[SevenNet-0 (machine-learned potential)] Ba8Ni3Pt (space group R-3m): energy of mixing from Ba2Pt and Ba2Ni in the R-3m structure = 3.678 meV/atom